DFT results

Within r²SCAN, an In atom (neighbours O at 2.07, 2.10, 2.11, 2.19 and 2.61 Å; H at 2.21 Å; nearest metal Ga at 3.21 Å; 2.21 Å from the defect) at interstitial H (charge 0; as H on metal; nearest metals Zn at 1.7 Å, In at 2.2 Å, Ga at 2.7 Å, Ga at 3.1 Å and Ga at 3.2 Å) in InGaZnO4 in the amorphous state (remark: a learned potential made the glass; the structure isn't a minimum in HSE06; this method's Ga and In couplings were 30 to 70% too small in two measured radicals; the isotropic part lacks core polarization; this form is never the stable one in HSE06) is found to have an A_iso(¹¹⁵In) of -136 MHz, a principal ¹¹⁵In hyperfine coupling constant of least magnitude of -113 MHz, a ¹¹⁵In hyperfine coupling tensor principal component (intermediate in magnitude) of -145 MHz and a principal ¹¹⁵In hyperfine coupling constant of greatest magnitude of -151 MHz.